First-principles data

compound; space group; case; functional; V/N [Å³ per atom]
RbAlP; C2/m, No. 12; -; DFT-r2SCAN; 25.9
Rb2Sn3Te5; C2/m; -; DFT-PBEsol; 37.8
BaCuNiF₆; C2, No. 5; -; DFT-PBEsol; 15.0
CrMoB₈; Pmn2₁, No. 31; at 8 GPa; DFT-r2SCAN; 7.7